DFT results

r2SCAN meta-GGA predicts that InTlF6 in R-3 has a bulk modulus of 27 GPa.
HSE06 hybrid DFT predicts that rhombohedral MgSc2SiS6 in R-3 has an elastic constant C33 of 135.6 GPa, an elastic constant C44 of 34.18 GPa, a Poisson's ratio (Hill average) of 0.285, a longitudinal speed of sound in a polycrystal of 6.435 km/s, a transverse speed of sound in a polycrystal of 3.529 km/s and an elastic Debye temperature of 435.7 K.
PET-MAD-S 1.6 (machine-learned potential) predicts that monoclinic Hg6S2Se3Te in Pm (remark: without LO-TO splitting) has a highest zone-center phonon of 241 cm-1.
HSEsol predicts that cubic NbCoCu4 in F-43m (-1.5% biaxial strain in the (001) plane) has an energy relative to the unstrained cell of 6.030 meV/atom and a mean in-plane stress, positive in tension of -5.525 GPa.